According to DFT (r2SCAN), the (10-11) surface of ScAl3 (P63/mmc) (ending in half a plane of Al over half a plane of Sc and ScAl3) has a workfunction of 4.0 eV. According to DFT (r2SCAN), a (110) slab of CuPd₃Zr₂ (#99) (terminated by CuPd3Zr2 over CuPd3Zr2) has a workfunction of 4.1 eV. According to DFT (r2SCAN), a (0001) slab of Ta₃SnS₆ (#193) (terminated by half a plane of Sn over 3 S) has a workfunction of 4.2 eV. At the DFT (r2SCAN) level, a (100) slab of A15 AuZr₃ (terminated by Zr₂Au over Zr) shows a workfunction of 3.9 eV. At the DFT (r2SCAN) level, a (211) slab of Al₄Pt₁₃Y₆ (#229) (terminated by Pt over Y, half a plane of Al and Y₂Pt₂) shows a workfunction of 3.7 eV. At the DFT (r2SCAN) level, a (10-10) slab of 211 MAX phase AlTa₂C (terminated by Ta₂Al over Ta₂Al) shows a workfunction of 4.2 eV. According to DFT (r2SCAN), a (110) slab of V₃Te₄ (#12) (terminated by Te over V and Te) has a workfunction of 5.0 eV. According to DFT (r2SCAN), the (130) surface of ZnTi6N4 (Cmcm) (ending in 3 Ti over 2 N) has a workfunction of 3.3 eV. According to DFT (r2SCAN), a (100) slab of A15 AlV₃ (terminated by V₂Al over V) has a workfunction of 4.4 eV. According to DFT (r2SCAN), a (100) slab of PdBaSi₃ (#107) (terminated by PdBaSi3 over PdBaSi3) has a workfunction of 3.5 eV. At the DFT (r2SCAN) level, a (111) slab of Al₆Ru (#63) (terminated by Al over Al and 2 Al) shows a workfunction of 4.3 eV. At the DFT (r2SCAN) level, the (100) surface of Sc2MnRh5B2 (P4/mbm) (ending in Rh over B) shows a workfunction of 4.3 eV.